| formula | case | functional | remark | Ga 1s binding energy shift in the initial-state approximation, relative to the Ga mean in the pristine film [eV] | Ga 1s BE shift (initial state only, same atom, defective minus pristine) [eV] |
|---|---|---|---|---|---|
| non-crystalline InGaZnO4 formed by cooling at 3 kelvin per picosecond | Ga atom (bonded to 5 O; 3.57 Å from the defect) at an O vacancy (charge 0; the missing O was bonded to 1 Ga and 3 Zn; nearest metals Ga at 1.6 Å, Zn at 1.8 Å, Zn at 1.8 Å, Zn at 3.1 Å and Ga at 3.4 Å) | r2SCAN | not checked against measurements; a learned potential made the glass; with the core hole its sign may differ | -0.02 | -0.03 |